Calculated properties

crystal & system & functional & remark & result \\
\hline
the gas-phase reaction WO2(OiPr)2 → WO2(OiPr) + OiPr & - & a collision-limit estimate on CCSD(T)//PBE0-D3(BJ) & not checked against measurements & log10 of an upper bound on the high-pressure rate constant in s⁻¹ (200 °C) -30.4; log10 of an upper bound on the high-pressure rate constant in s⁻¹ (300 °C) -21.5; log10 of an upper bound on the high-pressure rate constant in s⁻¹ (400 °C) -15.2 \\
gas-phase reaction Si(iBu)Cl3 → SiCl3 + iBu & - & a collision-limit estimate on ωB97M-V//PBE0-D3(BJ) & not checked against measurements & log10 of an upper bound on the high-pressure rate constant in s⁻¹ (200 °C) -22.6; log10 of an upper bound on the high-pressure rate constant in s⁻¹ (300 °C) -15.1; log10 of an upper bound on the high-pressure rate constant in s⁻¹ (400 °C) -9.9 \\
the gas-phase reaction Si(SiH3)Cl3 → Si(SiH3)Cl2 + Cl & - & a collision-limit estimate on ωB97M-V//PBE0-D3(BJ) & not checked against measurements & log10 of an upper bound on the high-pressure rate constant in s⁻¹ (200 °C) -32.3; log10 of an upper bound on the high-pressure rate constant in s⁻¹ (300 °C) -23.6; log10 of an upper bound on the high-pressure rate constant in s⁻¹ (400 °C) -17.5 \\
gas-phase reaction CH4 → CH3 + H & - & a collision-limit estimate on PBE0-D3(BJ) & not checked against measurements & log10 of an upper bound on the high-pressure rate constant in s⁻¹ (200 °C) -29.9; log10 of an upper bound on the high-pressure rate constant in s⁻¹ (300 °C) -21.6; log10 of an upper bound on the high-pressure rate constant in s⁻¹ (400 °C) -15.8 \\
gas-phase reaction TiF4(NCMe) → TiF4 + MeCN & NCMe: acetonitrile & a collision-limit estimate on CCSD(T)//PBE0-D3(BJ) & not checked against measurements & log10 of an upper bound on the high-pressure rate constant in s⁻¹ (200 °C) 10.9; log10 of an upper bound on the high-pressure rate constant in s⁻¹ (300 °C) 12.0; log10 of an upper bound on the high-pressure rate constant in s⁻¹ (400 °C) 12.7 \\
the gas-phase reaction Ag(NH2) → Ag + NH2 & - & a collision-limit estimate on ωB97M-V//PBE0-D3(BJ) & not checked against measurements & log10 of an upper bound on the high-pressure rate constant in s⁻¹ (200 °C) -5.1; log10 of an upper bound on the high-pressure rate constant in s⁻¹ (300 °C) -1.5; log10 of an upper bound on the high-pressure rate constant in s⁻¹ (400 °C) 1.0 \\
gas-phase reaction Ti(nPr)(OMe)3 → Ti(OMe)3 + nPr & - & a collision-limit estimate on PBE0-D3(BJ) & not checked against measurements & log10 of an upper bound on the high-pressure rate constant in s⁻¹ (200 °C) -2.2; log10 of an upper bound on the high-pressure rate constant in s⁻¹ (300 °C) 2.0; log10 of an upper bound on the high-pressure rate constant in s⁻¹ (400 °C) 4.9 \\
gas-phase reaction AsMe2F → AsMe2 + F & - & a collision-limit estimate on r²SCAN-D4//PBE0-D3(BJ) & not checked against measurements & log10 of an upper bound on the high-pressure rate constant in s⁻¹ (200 °C) -32.5; log10 of an upper bound on the high-pressure rate constant in s⁻¹ (300 °C) -23.9; log10 of an upper bound on the high-pressure rate constant in s⁻¹ (400 °C) -17.9 \\
gas-phase reaction MoEt5 → MoEt4 + Et & - & a collision-limit estimate on r²SCAN-D4//PBE0-D3(BJ) & not checked against measurements & log10 of an upper bound on the high-pressure rate constant in s⁻¹ (200 °C) 10.2; log10 of an upper bound on the high-pressure rate constant in s⁻¹ (300 °C) 12.1 \\
gas-phase reaction ZnMe(dmp) → ZnMe + dmp & dmp: 3-dimethylaminopropyl & a collision-limit estimate on ωB97M(2)//PBE0-D3(BJ) & not checked against measurements & log10 of an upper bound on the high-pressure rate constant in s⁻¹ (200 °C) -17.6; log10 of an upper bound on the high-pressure rate constant in s⁻¹ (300 °C) -11.1; log10 of an upper bound on the high-pressure rate constant in s⁻¹ (400 °C) -6.5 \\
gas-phase reaction ZnMe(iPr) → ZnMe + iPr & - & a collision-limit estimate on r²SCAN-D4//PBE0-D3(BJ) & not checked against measurements & log10 of an upper bound on the high-pressure rate constant in s⁻¹ (200 °C) -7.3; log10 of an upper bound on the high-pressure rate constant in s⁻¹ (300 °C) -2.7; log10 of an upper bound on the high-pressure rate constant in s⁻¹ (400 °C) 0.5 \\
gas-phase reaction IrF4 → IrF3 + F & - & a collision-limit estimate on PBE0-D3(BJ) & not checked against measurements & log10 of an upper bound on the high-pressure rate constant in s⁻¹ (200 °C) -24.4; log10 of an upper bound on the high-pressure rate constant in s⁻¹ (300 °C) -17.0; log10 of an upper bound on the high-pressure rate constant in s⁻¹ (400 °C) -11.9 \\
gas-phase reaction Sn(NH2)(NMe2)3 → Sn(NMe2)3 + NH2 & - & a collision-limit estimate on r²SCAN-D4//PBE0-D3(BJ) & not checked against measurements & log10 of an upper bound on the high-pressure rate constant in s⁻¹ (200 °C) -8.8; log10 of an upper bound on the high-pressure rate constant in s⁻¹ (300 °C) -4.1; log10 of an upper bound on the high-pressure rate constant in s⁻¹ (400 °C) -0.8 \\
the gas-phase reaction BeCl2 → BeCl + Cl & - & a collision-limit estimate on ωB97M(2)//PBE0-D3(BJ) & not checked against measurements & log10 of an upper bound on the high-pressure rate constant in s⁻¹ (200 °C) -41.8; log10 of an upper bound on the high-pressure rate constant in s⁻¹ (300 °C) -31.6; log10 of an upper bound on the high-pressure rate constant in s⁻¹ (400 °C) -24.5 \\
the gas-phase reaction AuMe3(PF3) → AuMe3 + PF3 & - & a collision-limit estimate on ωB97M(2)//PBE0-D3(BJ) & not checked against measurements & log10 of an upper bound on the high-pressure rate constant in s⁻¹ (200 °C) 5.7; log10 of an upper bound on the high-pressure rate constant in s⁻¹ (300 °C) 7.9; log10 of an upper bound on the high-pressure rate constant in s⁻¹ (400 °C) 9.4 \\
gas-phase reaction TaCl5(AsH3) → TaCl5 + AsH3 & - & a collision-limit estimate on CCSD(T)//PBE0-D3(BJ) & not checked against measurements; at the collision or kT/h limit & log10 of an upper bound on the high-pressure rate constant in s⁻¹ (300 °C) 13.1 \\
gas-phase reaction CuCl(CO) → CuCl + CO & - & a collision-limit estimate on CCSD(T)//PBE0-D3(BJ) & not checked against measurements & log10 of an upper bound on the high-pressure rate constant in s⁻¹ (200 °C) -2.3; log10 of an upper bound on the high-pressure rate constant in s⁻¹ (300 °C) 1.1; log10 of an upper bound on the high-pressure rate constant in s⁻¹ (400 °C) 3.6 \\
gas-phase reaction ZrCl4(NCMe) → ZrCl4 + MeCN & NCMe: acetonitrile & a collision-limit estimate on r²SCAN-D4//PBE0-D3(BJ) & not checked against measurements & log10 of an upper bound on the high-pressure rate constant in s⁻¹ (200 °C) 9.7; log10 of an upper bound on the high-pressure rate constant in s⁻¹ (300 °C) 11.0; log10 of an upper bound on the high-pressure rate constant in s⁻¹ (400 °C) 11.9 \\
the gas-phase reaction AlEt3(SMe2) → AlEt3 + Me2S & - & a collision-limit estimate on ωB97M(2)//PBE0-D3(BJ) & not checked against measurements & log10 of an upper bound on the high-pressure rate constant in s⁻¹ (200 °C) 10.5; log10 of an upper bound on the high-pressure rate constant in s⁻¹ (300 °C) 11.9; log10 of an upper bound on the high-pressure rate constant in s⁻¹ (400 °C) 12.8 \\
the gas-phase reaction [Zn(SH)2]2 → 2 Zn(SH)2 & - & a collision-limit estimate on PBE0-D3(BJ) & not checked against measurements & log10 of an upper bound on the high-pressure rate constant in s⁻¹ (200 °C) 6.9; log10 of an upper bound on the high-pressure rate constant in s⁻¹ (300 °C) 9.0; log10 of an upper bound on the high-pressure rate constant in s⁻¹ (400 °C) 10.4 \\
the gas-phase reaction Ir(EtCp)(cod) → Ir(cod) + EtCp & cod: 1,5-cyclooctadiene & a collision-limit estimate on ωB97M-V//PBE0-D3(BJ) & not checked against measurements & log10 of an upper bound on the high-pressure rate constant in s⁻¹ (200 °C) -31.7; log10 of an upper bound on the high-pressure rate constant in s⁻¹ (300 °C) -22.4; log10 of an upper bound on the high-pressure rate constant in s⁻¹ (400 °C) -15.9 \\
gas-phase reaction CoBr2 → CoBr + Br & - & a collision-limit estimate on ωB97M(2)//PBE0-D3(BJ) & not checked against measurements & log10 of an upper bound on the high-pressure rate constant in s⁻¹ (200 °C) -21.8; log10 of an upper bound on the high-pressure rate constant in s⁻¹ (300 °C) -15.1; log10 of an upper bound on the high-pressure rate constant in s⁻¹ (400 °C) -10.4 \\
gas-phase reaction AsH2(NHMe) → AsH2 + NHMe & - & a collision-limit estimate on ωB97M(2)//PBE0-D3(BJ) & not checked against measurements & log10 of an upper bound on the high-pressure rate constant in s⁻¹ (200 °C) -9.7; log10 of an upper bound on the high-pressure rate constant in s⁻¹ (300 °C) -4.8; log10 of an upper bound on the high-pressure rate constant in s⁻¹ (400 °C) -1.4 \\
gas-phase reaction SiMe2(NH2)2 → SiMe2(NH2) + NH2 & - & a collision-limit estimate on ωB97M-V//PBE0-D3(BJ) & not checked against measurements & log10 of an upper bound on the high-pressure rate constant in s⁻¹ (200 °C) -32.6; log10 of an upper bound on the high-pressure rate constant in s⁻¹ (300 °C) -23.7; log10 of an upper bound on the high-pressure rate constant in s⁻¹ (400 °C) -17.5 \\